{"compound": "monoclinic HfO₂", "system": "La–H defect pair (La_Hf–Hᵢ), charge -1, spin 1/2, about C1 symmetry", "method": "PBEsol on HSE06 geometries", "remark": "this charge is never the stable one", "net spin magnetization summed over all H sites [electrons]": 0.01, "net spin magnetization summed over all Hf sites [electrons]": 0.62, "net spin magnetization summed over all La sites [electrons]": 0.01, "net spin magnetization summed over all O sites [electrons]": 0.36}